zinc blende InP (F$\bar{4}$3m), Nb$_\text{In}$, neutral, 2 unpaired electrons by r²SCAN => Nb self-force constant (same in all directions) 13.4 eV/Å²